PtFe4W(111) surface (F-43m, cubic), outermost layer 3 Fe, subsurface W by r²SCAN => work function Φ 4.49 eV
AlTi2C(0001) surface (R3m, rhombohedral), outermost layer Ti, subsurface C by r²SCAN => work function Φ 4.73 eV
GaMnFe2(101) surface (I4/mmm, tetragonal), outermost layer half a layer of Mn, subsurface Fe by r²SCAN => work function Φ 3.75 eV
MoTi4Ba5O15(010) surface (Cmmm, orthorhombic), outermost layer half a layer of O, subsurface BaTiO, 2 O and BaMoO by r²SCAN => work function Φ 3.91 eV
InSc2Se(0001) surface (P63/mmc, hexagonal), outermost layer Sc, subsurface Se by r²SCAN => work function Φ 3.85 eV
Pd2Mg5(0001) surface (P63/mmc, hexagonal), outermost layer Mg, subsurface 3 Mg by r²SCAN => work function Φ 3.45 eV
Zn5Rh6Si(011) surface (Immm, orthorhombic), outermost layer Rh, subsurface Zn by r²SCAN => work function Φ 4.36 eV
tetracobalt nitride (Co4N) (Pm-3m, cubic), (110) slab, outermost layer Co2N, subsurface 2 Co by r²SCAN => work function Φ 4.51 eV
Sn2Ni3(101) surface (Pnma, orthorhombic), outermost layer NiSn, subsurface 2 Ni by r²SCAN => work function Φ 4.59 eV
Co3Y2Si5(010) surface (Ibam, orthorhombic), outermost layer Si, subsurface YCo by r²SCAN => work function Φ 3.90 eV
HgCu2O4(105) surface (I41/amd, tetragonal), outermost layer O, subsurface HgO (out of HgO3), 2 Cu (out of 3 Cu) and HgO3 by r²SCAN => work function Φ 6.08 eV
Sc4BBi2(103) surface (I4/mmm, tetragonal), outermost layer Bi, subsurface Sc by r²SCAN => work function Φ 3.94 eV
CuSmP2(105) surface (I4/mmm, tetragonal), outermost layer Cu, subsurface P by r²SCAN => work function Φ 3.73 eV
Zn4P6N12S (I-43m), (211) surface, ending in half a plane of N over N and 3 Zn by r²SCAN => work function Φ 6.42 eV
HoCo2Ge2 (I4/mmm), (001) surface, ending in Ge over 2 Co by r²SCAN => work function Φ 4.68 eV
Rh3Er2Si(01-12) surface (R-3m, rhombohedral), outermost layer RhSi, subsurface Er by r²SCAN => work function Φ 4.14 eV